First-principles data

Compound & Symmetry & System & Method & Remark & Result & experiment \\
\hline
chalcopyrite AgGaS$_2$ & I-42d & - & r2SCAN+D3(BJ) & - & computed VBM–CBM gap 1.55 eV & band gap = 2.73 eV (direct) \\
Pb2Si7Ge & Cm & - & PET-OMAD-S (machine-learned potential) & - & G$_H$ 33.98 GPa; Young's modulus (Voigt–Reuss–Hill average) 87.01 GPa; max. Γ phonon freq. (computed cell) 472.4 1/cm; excess enthalpy over a mechanical mixture of Imm2 PbSi$_4$ and Imm2 PbGe$_4$ -7.804 meV/atom; isotropic Poisson ratio (VRH) 0.280; longitudinal sound velocity v$_l$ (polycrystalline) 4.801 km s⁻¹ & - \\
wurtzite-stannite Cu$_2$HgSe$_4$Si & - & substitutional iron impurity at the mercury site ($\mathrm{Fe_{Hg}}$), 1 out of 4 & DFT (r2SCAN) & - & ΔE$_{sub}$ -0.04 eV & - \\
CaPtAl2 & R3m & (11-20) surface, 10.8 Å film & LDA+SOC & - & computed VBM–CBM gap 0.00 eV & - \\
BCCuY & P4/nmm & - & SevenNet-0 (machine-learned potential) & - & G$_H$ 58.26 GPa; Young's modulus (Voigt–Reuss–Hill average) 151.3 GPa; elastic constant C$_{11}$ 214.3 GPa; elastic constant C$_{12}$ 94.63 GPa; elastic constant C$_{13}$ 82.17 GPa; elastic constant C$_{33}$ 187.1 GPa & - \\
YSc2N3 & P4/nmm & - & DFT (r2SCAN) & - & computed smallest valence-to-conduction band gap at the same k-point 0.398 eV & - \\
AgS$_3$ScSn & Cmcm & - & DFT (r2SCAN) & - & hole effective mass (harmonic mean over directions) 0.731 m_e & - \\
Pb$_4$SeSnTe$_4$(11-20) & R-3m & film 4.5 angstroms in thickness & DFT (r2SCAN) & - & electron affinity (EA) 3.45 eV & - \\
FeNbO$_4$ & C2/m & substitutional nitrogen impurity at the oxygen site ($\mathrm{N_{O}}$) (site 2 of 4), 1 out of 24 & hybrid DFT (HSE06) & not the ground state & lattice constant a 12.58 Å; lattice constant b 3.816 Å; unit-cell parameter c 6.624 Å; average distance from the impurity site to the 2 nearest atoms 1.789 Å; per-atom volume change ΔV/V$_0$ -0.659 % & - \\
Ge$_4$HfSc(010) & Amm2 & film 5.7 angstroms in thickness & DFT (PBEsol) & doubtful: the cells may differ in a second way, such as a distortion that only some of them made, so their differences needn't come from the stated change & density of states within about 0.2 eV of the Fermi energy 0.727 states/eV per atom & - \\
IrPt(10-11) & R-3m & film 7.1 angstroms in thickness & MGGAC & - & density of states within about 0.2 eV of the Fermi energy 1.244 states/eV per atom & - \\
CrMgS$_4$Sc & Imma & substitutional hafnium impurity at the scandium site ($\mathrm{Hf_{Sc}}$), 1 out of 4 & r2SCAN+rVV10 & doubtful: the moment doesn't fit the electron count, so bands are partly filled on this k-mesh & M$_{tot}$ per cell 12.79 μB; maximum local spin moment 3.056 μB & - \\
ordered VW$_{2.5}$Mo$_{2.5}$ & C2/m & neutral molybdenum monovacancy ($\mathrm{v_{Mo}}$) (site 3 of 3), relative to the pure elements, supercell of 36 atoms & PET-MAD-S 1.6 (machine-learned potential) & - & formation energy E$_f$ 3.26 eV & - \\
Mn(111) & Pm-3n & film 6.6 angstroms in thickness & DFT (PBEsol) & doubtful & work function Φ 3.82 eV & Mn (I-43m): work function = 4.1 eV (photoelectric) \\
Ru7Rh2Ni & P3m1 & - & hybrid DFT (HSE06) & - & formation enthalpy 0.05 eV/atom & - \\
GeRu$_2$Ta & - & (100) surface slab, ca. 8 Å thick, in the ordered crystal's own setting, outermost Ru sites occupied by Fe & DFT (r2SCAN) & - & computed VBM–CBM gap 0.00 eV & - \\
Al$_6$Ge$_5$ & R-3c & substitutional molybdenum impurity at the aluminum site ($\mathrm{Mo_{Al}}$), 1 out of 24 & rev-vdW-DF2 & - & computed energy of the lowest unoccupied state relative to the highest occupied state 0.000 eV & - \\
GaInN$_6$Sc$_4$ & Pmm2 & neutral scandium monovacancy ($\mathrm{V_{Sc}}$) (site 4 of 4), 24-atom supercell & DD-r2SCANH & doubtful: the moment doesn't fit the electron count, so bands are partly filled on this k-mesh & computed largest energy gap near the Fermi level 1.660 eV; computed energy of the lowest unoccupied state relative to the highest occupied state 0.000 eV; M$_{tot}$ per cell 0.749 μB; maximum local spin moment 0.194 μB & - \\
CuInSe$_3$Sr(001) & P2$_1$/m & film 17.0 angstroms in thickness & MACE-MPA-0 (machine-learned potential) & - & surface energy 0.29 J/m^2 & - \\
Co$_2$NiSe$_4$ & I4$_1$/amd & substitutional phosphorus impurity at the selenium site ($\mathrm{P_{Se}}$), 1 out of 16 & r2SCAN+rVV10+SOC & doubtful: it includes the strain energy of another functional's geometry & ΔE$_{sub}$ 0.51 eV & - \\
Ba$_3$MoO$_6$(010) & C2/m & film 6.0 angstroms in thickness & BEEF-vdW & - & electron affinity (EA) 2.55 eV & - \\
LaCuS2 & P3m1 & (11-20) surface, 8.1 Å film & hybrid DFT (HSE06) & - & electron affinity (EA) 2.04 eV & - \\
BCo$_2$GeY & - & (100) surface slab, thickness t ≈ 7 Å (ordered-cell indices) & DFT (PBEsol) & - & work function Φ 3.86 eV & - \\
Hf2ZrTiO8 & P-42m & - & DFT (r2SCAN) & - & lattice constant a 5.039 Å; unit-cell parameter c 5.063 Å & - \\
Hf$_3$S$_2$Se$_3$Te & Cm & nanosheet, layer count 1 & HSE06+D3 & - & VBM depth below vacuum 5.54 eV & - \\
L11 AuCu & - & substitutional platinum impurity at the gold site ($\mathrm{Pt_{Au}}$), 1 out of 16 & DFT (r2SCAN) & - & ΔE$_{sub}$ -0.37 eV & - \\
CoCr$_2$Te$_4$(110) & C2/m & film 11.2 angstroms in thickness & PBEsol+DMFT & - & max. long-lived d moment (PM state) 3.971 μB; largest equal-time local magnetic moment of any d shell 4.112 μB & - \\
ordered Hf$_{2.5}$Ti$_{0.5}$Rh$_2$(101) & P4/mmm & film 9.6 angstroms in thickness & DFT (r2SCAN) & - & work function Φ 4.10 eV & - \\
CoFe$_2$Mn & Pmm2 & - & DFT (PBEsol) & - & formation enthalpy 0.06 eV/atom & - \\
NbPTa$_2$ & - & (010) surface slab, thickness t ≈ 14 Å (ordered-cell indices) & DFT-LDA & - & density of states within about 0.2 eV of the Fermi energy 0.694 states/eV per atom & - \\
CoFeMn$_6$ & P4/mmm & substitutional chromium impurity at the iron site ($\mathrm{Cr_{Fe}}$), 1 out of 4 & DFT (PBEsol) & doubtful & density of states within about 0.4 eV of the Fermi energy 1.200 states/eV per atom; near-E$_F$ spin polarization 5.96 %; M$_{tot}$ per cell 2.298 μB; maximum local spin moment 1.643 μB & - \\
erbium iron boride (ErFe2B2) & I4/mmm, tetragonal & (100) facet, d_slab = 3.6 Å & TM & - & work function Φ 3.14 eV & - \\